First-principles data

compound	space group	system	functional	remark	result
BaSrMgAsP	Cmc2₁	-	r2SCAN+rVV10 and r2SCAN	-	m_pol (holes) 1.0 m_0
Ba₃Rh₂ZrO₉	P6₃/mmc	-	HSE	-	calculated band-gap energy 0.84 eV
I4₁md NbAs(001) grown on Fm-3m SrS(100)	-	-	r2SCAN+rVV10	-	shortest interatomic distance across the interface 3.27 Å; interface dipole potential 0.59 eV
Sc12Co6Ge	Im-3	-	r²SCAN	-	width of the magnon spectrum 277 meV
Ba₃Nb₂MoO₉	P-3m1	-	r²SCAN	-	Curie point Tc 303 K
Ba4PN	P2/m	-	r2SCAN+rVV10	-	Ba 5d partial density of states at the Fermi level per eV per Ba atom 0.26; P 3p partial density of states at the Fermi level per eV per P atom 0.065; N 2p partial density of states at the Fermi level per eV per N atom 0.078
K₂IrAgH₆	P-3m1	-	r²SCAN	-	Vzz(Ir) 9.91 ×10²¹ V/m²; EFG asymmetry (Ir) 0.00
Ba₂TeSe₅	Cm	-	r2SCAN+rVV10	-	rms vibrational amplitude of barium along a single axis at T = 298 K 0.128 Å; rms vibrational amplitude of tellurium along a single axis at T = 298 K 0.122 Å; rms vibrational amplitude of selenium along a single axis at T = 298 K 0.121 Å
CrMnRuSi	I-4m2	-	r²SCAN	-	Js 0.18 T; spin polarization at the Fermi level -39 %
FeNi₅Pt₆	Immm	-	r2SCAN + SOC	-	m_orb(Fe) for M ∥ b 0.076 μ_B; m_orb(Fe) for M ∥ a 0.074 μ_B
Ba2Bi2O7	Imma	W on Bi's site, site 4b at 0 0 0.5, in equilibrium with the phases into which the crystal would decompose	r2SCAN with HSE06 band edges	further charges may be stable	energy of formation for net charge +1 with the electron chemical potential at the VBM -0.90 eV
Ba2TeSe3	Immm	electrons	HSE06 + SOC	-	S at carrier concentration 1e+18 cm⁻³ and T = 300 K 0 μV K⁻¹; S at carrier concentration 1e+19 cm⁻³ and T = 300 K 0 μV K⁻¹; S at carrier concentration 1e+20 cm⁻³ and T = 300 K 1 μV K⁻¹
PbTi₂O₆	C2/m	native Ti interstitial, in equilibrium with the phases into which the crystal would decompose	r2SCAN with HSE06 band edges	further charges may be stable	energy of formation for net charge +3 with the electron chemical potential at the VBM -3.00 eV; energy of formation for net charge +2 with the electron chemical potential at the VBM -0.86 eV; energy of formation for net charge +1 with the electron chemical potential at the VBM 1.33 eV
RbSc(SeO₃)₂	P6₃mc	-	r²SCAN	-	u_rms of O along c at 298 K 0.169 Å; O RMS displacement ⊥ c at 298 K 0.128 Å
Sc₂Fe₃Co	R-3m	-	r2SCAN + SOC	-	orbital magnetic moment of scandium with spins along c -0.007 μ_B; orbital magnetic moment of iron with spins along c 0.046 μ_B; orbital magnetic moment of cobalt with spins along c 0.059 μ_B; m_orb(Fe) for M ∥ a 0.043 μ_B
FeIr	I4₁/amd	193Ir Mössbauer parameters	r²SCAN	-	quadrupolar splitting for Ir -1.06 mm/s; Vzz(Ir) -6.57 ×10²¹ V/m²; EFG asymmetry (Ir) 0.55
WCrNiIr	Pmmm	193Ir Mössbauer parameters	r²SCAN	-	quadrupolar splitting for Ir -1.79 mm/s; Vzz(Ir) -11.6 ×10²¹ V/m²; EFG asymmetry (Ir) 0.03
V₂CrIr₉	P4/mmm	-	r2SCAN + SOC	-	orbital magnetic moment of vanadium with spins along c -0.010 μ_B; m_orb(V) for M ∥ a -0.014 μ_B
PtAu₂Zn₈	C2/m	197Au Mössbauer parameters	r²SCAN	-	quadrupolar splitting for Au 1.09 mm/s; Vzz(Au) 9.89 ×10²¹ V/m²; EFG asymmetry (Au) 0.50
TiMnAs	Pnma	-	r2SCAN + SOC	-	m_orb(Ti) for M ∥ a -0.019 μ_B; m_orb(Mn) for M ∥ a 0.027 μ_B; m_orb(Ti) for M ∥ b -0.019 μ_B; m_orb(Mn) for M ∥ b 0.025 μ_B
Fe₃NiN	Pm-3m	-	GGA-PBEsol	-	current-weighted electron mean free path at room temperature 1.3 nm; conductivity spin polarization (σ_maj − σ_min)/(σ_maj + σ_min) 16 %
3C-AlN	-	C atom occupying a N lattice site	HSE	-	(3+/1+) transition level above the valence band 0.16 eV; (3+/1+) transition level below the conduction band 4.39 eV
3R-MoSeS	R3m	S on Mo's site	HSE	-	(0/1-) acceptor level above the valence band 0.60 eV; (0/1-) acceptor level below the conduction band 0.77 eV; (1-/2-) double acceptor level above the valence band 1.19 eV; (1-/2-) double acceptor level below the conduction band 0.17 eV
two-layer pseudowollastonite (CaSiO₃)	-	native O interstitial, in the growth that favours it most	r2SCAN with HSE06 band edges	-	energy of formation for net charge +2 with the electron chemical potential at the VBM 1.07 eV
Ti10PtSb5	I422	-	r²SCAN	-	Vzz(Pt) 15.3 ×10²¹ V/m²; EFG asymmetry (Pt) 0.00
Ga₂Al₂As₂O₉	Pbam	at 300 K	r²SCAN	-	median phonon mean free path for heat conduction 100 nm; κ-weighted median phonon relaxation time 25 ps
Tl₃Bi₂PuSe₆	C2/m	-	r2SCAN+rVV10	-	number of electrons in occupied 6d states per Pu atom 2.0; number of electrons in occupied 5f states per Pu atom 5.3; Pu 5f-band center vs. VBM (occupied states) -0.54 eV; number of electrons in occupied 4p states per Se atom 4.5; Se 4p-band center vs. VBM (occupied states) -2.47 eV
Ba₄Ti₃O₁₀	Fmm2	native O interstitial	r2SCAN with HSE06 band edges	-	emission FWHM at room temperature for electron capture in charge state -1 0.67 eV
P6₃/m Si₃N₄(11-20) grown on P2₁2₁2₁ BaGeO₃(001)	-	-	r2SCAN+rVV10	-	interface dipole potential 2.87 eV
Hf₃GeO₈	P-43m	Cr atom occupying a Hf lattice site, in the growth that favours it most	r2SCAN with HSE06 band edges	-	energy of formation for net charge -4 with the electron chemical potential at the VBM 19.95 eV
Lu₃Ru₂Hg	P4/mmm	-	r²SCAN	-	unsigned quadrupole coupling constant (QCC) of Hg 94.7 MHz; highest Hg NQR frequency 47.3 MHz
ZrNiRhPd	Pmmm	-	r2SCAN + SOC	-	m_orb(Rh) for M ∥ a 0.016 μ_B